crystal	space group	functional	shear elastic modulus [GPa]	elastic modulus [GPa]
hexagonal tungsten molybdenum carbide (W$_{3}$MoC$_{4}$)	No. 187	r2SCAN	286	691
hexagonal Re-Tc compound ReTc$_{3}$	No. 194	r2SCAN	137	363